First-principles data

The C$_{O}$-Ge$_{Si}$ associate in quartz (SiO$_{2}$) (space group #154) (0 charge state, S = 1, near-C1 symmetry) was studied in r2SCAN on HSE06 geometries (remark: such values missed their lab check; not corrected for spin contamination), where its zero-field splitting D (spin-spin part only) equals 25341 MHz and its size of the zero-field splitting E (spin-spin part only) equals 483 MHz.
the vapor-phase ligand metathesis of Al(CH$_{3}$)$_{2}$Cl with AlI$_{3}$ giving Al(CH$_{3}$)ClI and Al(CH$_{3}$)I$_{2}$ was studied in r2SCAN-D4//ωB97X-D3(BJ) (remark: not checked against measurements), where its reaction enthalpy at 298 K equals -13.1 kJ/mol.
Within PBEsol on rescaled r2SCAN geometries, an isolated [110] wire in vacuum, 0.43 nm in diameter, of W (space group #229) (4 atoms in one repeat length) is found to have a density of states at the Fermi level of 0.839 states/(eV atom).
An In atom (neighbours O at 2.07, 2.08, 2.11, 2.20, 2.27 and 2.35 Å; nearest metal In at 3.03 Å; 3.05 Å from the defect) at interstitial H (charge +1; as a hydroxyl; nearest metals In at 2.7 Å, In at 2.8 Å, In at 2.9 Å, In at 2.9 Å and In at 3.0 Å) in amorphous In-Ga-Zn oxide (In:Ga:Zn = 2:3:1) was studied in HSE06 on r2SCAN geometries (remark: such values missed their lab check, which had only other elements; a learned potential made the glass), where its quadrupole coupling C_Q of ¹¹⁵In equals 201 MHz and its field-gradient asymmetry η equals 0.37.
Within HSE06 on r2SCAN geometries, an O atom (bonded to 3 Ga at 1.86 to 1.93 Å) in amorphous Ga-Zn oxide (Ga:Zn = 1:1) (defect-free, quenched sample 2) (remark: such values missed their lab check; a learned potential made the glass) is found to have a quadrupole coupling C_Q of ¹⁷O of 5.40 MHz.
An O atom (bonded to 4 In at 2.16 to 2.26 Å) in amorphous 4:1:1 indium-gallium-zinc oxide (pristine, quenched model 2) was studied in HSE06 on r2SCAN geometries (remark: such values missed their lab check; a learned potential made the glass), where its quadrupole coupling C_Q of ¹⁷O equals 1.97 MHz.
Within dielectric-dependent range-separated hybrid r2SCAN, an adatom of H on free-standing monolayer WS2 (2H) under 2% biaxial tension (remark: such values missed their lab check) is found to have a transition level above valence band (0/-1) of 2.24 eV, a transition level below conduction band (0/-1) of 0.18 eV and a transition level relative to the vacuum level (0/-1) of -4.08 eV.
Within r2SCAN+rVV10, an unsupported ($\bar{1}$11) nanosheet comprising 8 cationic layers of m-ZrO$_{2}$ (P21/c) (per face and per 44 Å² cell: 4 O exchanged, each for 2 F) (remark: not checked against measurements; the k-mesh can miss a band edge) is found to have an ionisation energy (mean of both faces) of 9.54 eV, an electron affinity (mean of both faces) of 5.36 eV and a computed band gap (counting any surface states) of 4.2 eV.
Ga on Si's site next to a vacancy of Si in zinc-blende SiGe (space group F-43m) (an ordered alloy, net spin 1 μB at charge 0 and 0 μB at charge -1) was studied in HISS (remark: the same atoms are lower as another defect; the spin is unsure; may be a broken-symmetry spin state; this method missed its lab check), where its transition level above valence band (0/-1) equals 0.43 eV and its transition level below conduction band (0/-1) equals 0.92 eV.
Within ωB97M-V/SMD//B3LYP-D4, the second transition state in the aqueous cleavage of the Ge-H bond of GeF3-H by HF2⁻ (3 further explicit waters, etchant at 1 mol/L, associative path; at this point: Ge-F forms and H transfer) is found to have a Ge-H Wiberg bond order (bond to the leaving group) of 0.86, an intrinsic atomic orbital charge on the central Ge of 1.62 e, an intrinsic atomic orbital charge on the leaving H of -0.13 e and a Ge-F Wiberg bond order (forming bond) of 0.10.
Within rev-vdW-DF2, a 5-atom Pt cluster on bare AlN(10-10) (lowest form found, unreacted with the surface) (remark: the same calculation in r2SCAN+rVV10 missed its lab check; a larger cell may hold a lower, longer shape; the program warned about an electronic state) is found to have a binding energy per atom against free atoms (positive if bound) of 4.95 eV.
Within r2SCAN+rVV10, the reaction In* + F* + HCl(g) → InCl* + HF(g) at a top In atom (originally bonded to 3 O and 3 F) on fluorinated bixbyite In$_{2}$O$_{3}$(111) with 3.4 F/nm² (1.78 nm² supercell) (remark: not checked against measurements) is found to have a reaction energy of the ligand's uptake of -0.39 eV.
A Ga atom (bonded to 5 O at 1.89 to 2.03 Å; 0.2 Å into the amorphous InGa3Zn2O8 from the interface) in a stack of a-HfO$_{2}$-coated a-InGa$_{3}$Zn$_{2}$O$_{8}$ was studied in PBEsol ΔSCF on HSE06 geometries (remark: atoms' shifts narrowly missed their lab check; one small model of the interface), where its core-level Ga 2p binding-energy shift (relative to the mean line inside the amorphous InGa3Zn2O8) equals -0.05 eV, its initial-state part of the Ga 2p shift (relative to the mean line inside the amorphous InGa3Zn2O8) equals -0.04 eV and its final-state (screening) part of the Ga 2p shift (relative to the mean line inside the amorphous InGa3Zn2O8) equals -0.01 eV.
the reaction CH3C(CH)NCHCHNC(CH3)CH3* → CH3C(CH)NCHCHNC(CH2)CH3* + H* on Al/Ni-terminated NiAl(110) was studied in RPBE//rev-vdW-DF2, where its activation barrier from the adsorbed reactant equals 1.28 eV.
Within LAK + Boltzmann transport with a constant mean free path, PtGa (space group P213) (r2SCAN structure) (remark: the same calculation in r2SCAN missed its lab check) is found to have an apparent carrier density from the size of the mean Hall coefficient at 295 K of 0.454 ×10²² cm⁻³ and a Hall mobility at 295 K per nm of mean free path of 5.01 cm²/(V s).
Within r2SCAN+rVV10, rutile-structured TiO$_{2}$ with Ti-site co-substitution of 1 Al and 1 Ta per 8-f.u. supercell (lowest-energy configuration found, (110) film epitaxially strained to SnO$_{2}$, space group Cm, axes of the ideal rutile cell with a ≤ b) (remark: not checked against measurements; functionals give different space groups; for one orientation of the dopants; the cell is polar, so this may be a frozen ferroelectric's response; undoped rutile TiO2 comes out much too soft; includes local shifts around the defects) is found to have an ionic polarization from formal charges of 43.6 μC/cm².
Within rev-vdW-DF2, the step in which adsorbed CH$_{3}$C(O)$_{2}$CHC(C)O and adsorbed O react to give adsorbed CH$_{3}$C(O)$_{2}$CC(C)O and adsorbed OH on Mo(110) (remark: not checked against measurements) is found to have a reaction energy (each species adsorbed separately) of 1.37 eV.
Interstitial C next to interstitial O in diamond cubic Si (space group Fd-3m) (charge +1, spin 1/2, about Cs symmetry, nucleus: Si with 4 Si at 2.32 to 2.36 Å, 3.38 Å from the atom with the most spin, mean of 2 alike) was studied in HSE06 hybrid DFT (remark: sensitive to the k-mesh), where its net spin on the atom (in its Voronoi cell) equals 0.041 electrons, its net s spin on the atom (in its PAW sphere) equals 0.005 electrons, its net p spin on the atom (in its PAW sphere) equals 0.017 electrons and its net d spin on the atom (in its PAW sphere) equals 0.001 electrons.
An isolated 0.77 nm thick (100) slab of NiSi (nickel silicide) (space group #62) (conduction along [010] at 300 K, partitioned by atomic-sphere projection weights, slab of 12 atomic layers cleaved to leave Si 0.87 Å above the underlying Ni plane on each face, ordered array of 5.4 F adatoms per nm² on the upper face) was studied in r2SCAN meta-GGA, where its share of the ballistic conductance (layer 12 from the top, Si) equals 3.8 %.
The W$_{i}$ defect in wurtzite GaN (spin magnetic moments of 1 and 0 μB in charge states +1 and 0, respectively) was studied in r2SCAN meta-GGA (remark: the same atoms are lower as another defect), where its mass-weighted displacement ΔQ between the charge states (+1/0) equals 2.47 amu^½ Å and its largest displacement of an atom between the charge states (+1/0) equals 0.11 Å.
gaseous InCl2(NiPr2) (name: dichloro(diisopropylamido)indium) was studied in ωB97M-V without VV10//ωB97X-D3(BJ), where its dipole moment equals 4.06 D.
Within r2SCAN+rVV10, the reaction Mo(C6H6)2 → C12H11Mo* + H* (by C-H scission) on clean Ru(0001) (surface cell area 1.01 nm²) (remark: not checked against measurements; a structure isn't fully relaxed) is found to have a reaction energy (from the separated reactants to the adsorbed products, with the surface annealed) of -4.14 eV.
the aqueous cleavage of the Si-O bond of Si(OH)F2-OSiH3 (a cluster model of SiO2) by water (helped by acetic acid) (3 extra explicit H2O, [etchant] = 1 M, associative pathway) was studied in B3LYP-D4/C-PCM (remark: this method missed its lab check), where its Gibbs energy rise at 25 °C (between the two points that set ωB97M-V's barrier) equals 37.5 kJ/mol.
Within r2SCAN+rVV10, tetrakis(dimethylamido)hafnium adsorbed on a full inhibitor layer of acetic acid (bound by AcOH → C2H3O2* + ½ H2; 6.7 per nm²) on clean Cu(111) (surface cell area 1.48 nm²) (remark: not checked against measurements) is found to have a molecular adsorption energy (negative if bound) of -0.58 eV.
Mg3Pd (space group P63/mmc) (r2SCAN structure) was studied in HSE06 + Boltzmann transport with a constant relaxation time (remark: the same calculation in r2SCAN missed its lab check on Hall coefficients for a constant mean free path; a component's sign depends on the scattering that is assumed), where its ordinary weak-field Hall coefficient at 295 K (negative if electron-like) (field along a) equals 0.048 ×10⁻¹⁰ m³/C, its ordinary weak-field Hall coefficient at 295 K (negative if electron-like) (field along c) equals 0.928 ×10⁻¹⁰ m³/C and its ordinary weak-field Hall coefficient at 295 K (negative if electron-like) (averaged over directions) equals 0.341 ×10⁻¹⁰ m³/C.
a shorted metal-ferroelectric-metal structure of Pca2_1 Hf$_{0.5}$Zr$_{0.5}$O$_{2}$(111) with Ru(0001) as top and bottom electrodes (d = 6 cation planes, ordered cation sublattice, hcp Ru strained to be commensurate with the film, one domain, abrupt junctions, P referred to cubic fluorite, added N to outermost cation ratio of 1/2 at the top junction, P↑ (toward the top)) was studied in PBEsol with a finer k-mesh on r2SCAN+rVV10 geometries (remark: not checked against measurements; includes any change in the interface's reconstruction), where its energy change from the stoichiometric interface (relative to N2 at 0 K, uncorrected) equals -1.11 eV per N added.
Within HSE06 ΔSCF on r2SCAN+rVV10 geometries, an F atom (bonded to Al of the surface; accepting an H bond from O) of reacted HF (split into F (on Al) and H (on O)) on bare, unpassivated amorphous Al$_{2}$O$_{3}$ (adsorbed at an areal density of 0.90/nm²) (remark: not checked against measurements; one small patch, and a learned potential made the glass; other products may be lower) is found to have a core-level F 1s binding-energy shift (relative to F bonded to H in gaseous HF) of -3.12 eV.
Within r2SCAN+rVV10, an isolated slab with 3 metal-atom layers built from bulk ferroelectric Pca21 Hf$_{0.5}$Zr$_{0.5}$O$_{2}$ in the (001) orientation (P ∥ c, alternating Hf/Zr planes, 2 H$_{2}$O(ads) per face and 1 H⁺ moved (P+ face → P− face) per 26 Å²) (remark: not checked against measurements) is found to have a change from the bulk in the spacing between cation layers 1 and 2 (counted from the polarization's positive face) of 0.2 % and a change from the bulk in the spacing between cation layers 2 and 3 (counted from the polarization's positive face) of -0.8 %.
Within HSE06 hybrid DFT, the Zn$_{Si}$ defect in beta-Si$_{3}$N$_{4}$ (space group #176) (charge 0, spin 1, about Cs symmetry, nucleus: N with 2 Si at 1.74 to 1.75 Å and 1 Zn at 1.95 Å, with the most spin) is found to have an isotropic ¹⁴N hyperfine coupling a of 13.6 MHz, an axial ¹⁴N hyperfine coupling b (A∥ = a + 2b) of 17.8 MHz, a quadrupole coupling eQVzz/h of ¹⁴N of 4.34 MHz, a field-gradient asymmetry η of 0.49, a net spin on the atom (in its Voronoi cell) of 0.737 electrons and a net s spin on the atom (in its PAW sphere) of 0.019 electrons.
An O atom (bonded to 3 In and 1 Ga; 3.32 Å from the defect) at interstitial H (charge +1; as a hydroxyl; nearest metals In at 2.6 Å, In at 2.6 Å, In at 2.7 Å, Ga at 2.8 Å and Ga at 2.9 Å) in amorphous 3:1:2 indium-gallium-zinc oxide was studied in LAK on r2SCAN geometries (remark: such values missed their lab check; a learned potential made the glass), where its quadrupole coupling C_Q of ¹⁷O equals 2.48 MHz.
CCHCHCHC adsorbed on Al-terminated θ-CuAl2(001) was studied in r2SCAN+rVV10//rev-vdW-DF2 (remark: the same calculation in rev-vdW-DF2 missed its lab check), where its formation energy (against CH4(g) and H2(g)) equals 6.73 eV.
Within optB86b-vdW on r2SCAN geometries, cobalt impurity atoms dissolved in TaSi$_{2}$ (tantalum silicide) (space group #180) (element-rich limits at μ$_{i}$ = μ$_{i}$(pure element) or where a vacancy formation energy reaches zero, other compounds neglected) (remark: the same calculation in r2SCAN missed its lab check; this route is in doubt) is found to have an equilibrium activation energy of diffusion by Ta vacancies, from its most stable site (Ta-rich) of 9.69 eV and an equilibrium activation energy of diffusion by Ta vacancies, from its most stable site (Si-rich) of 6.61 eV.